cubic YScIrZn (space group F-43m, No. 216); optB88-vdW (remark: doubtful: it includes the strain energy of another functional's geometry); formation energy from the elements -0.7 eV/atom
monoclinic HfTi₃Ni₃Si₅ (space group Pm, No. 6), neutral Si_Ti (next to 3 Ni, 7 Si and 2 Ti), 24-atom cell; HSE06 (remark: doubtful: a label or description may not fit the structure that was computed); density of states within about 0.4 eV of the Fermi energy 0.396 states/eV per atom
tetragonal LaPd₂SbP (space group P4/nmm, No. 129), (100) surface, 8.9 Å film; PET-OMat-S (machine-learned potential); surface energy σ 0.8 J m⁻²
monoclinic Pb₂SSe (space group Cm, No. 8), As_S (site 3 of 3), 16.7% As; r²SCAN (remark: doubtful: the k-mesh, or the interpolation on it, may be too coarse); unit-cell edge length a 14.26 Å; b lattice parameter 4.278 Å; c-axis length 12.13 Å